{"formula": "trigonal ReFeNi", "sg": "P3m1", "xc": "PET-OMat-S (machine-learned potential)", "remark": "not the ground state", "E_f [eV per atom]": 0.16}
{"formula": "trigonal SrSnSeO6", "sg": "P312", "xc": "LDA", "remark": "doubtful: it includes the strain energy of another functional's geometry", "E_f [eV per atom]": -1.94}
{"formula": "AuAgCuZn", "sg": "F-43m", "xc": "PBEsol", "E_f [eV per atom]": -0.10}
{"formula": "monoclinic ZrTiSe4", "sg": "C2/m", "xc": "HSE06", "remark": "doubtful: it includes the strain energy of another functional's geometry", "E_f [eV per atom]": -1.40}
{"formula": "tetragonal Ti2HfSb", "sg": "P4/mmm", "xc": "MACE-MPA-0 (machine-learned potential)", "E_f [eV per atom]": -0.33}
{"formula": "hexagonal LaZn2Ga3", "sg": "P6/mmm", "xc": "MACE-MPA-0 (machine-learned potential)", "E_f [eV per atom]": -0.35}
{"formula": "Au3AlGa2O6", "sg": "C2/m", "xc": "r²SCAN", "E_f [eV per atom]": -1.61}
{"formula": "CsK2InCl6", "sg": "R-3", "xc": "MS2", "remark": "doubtful: it includes the strain energy of another functional's geometry", "E_f [eV per atom]": -1.80}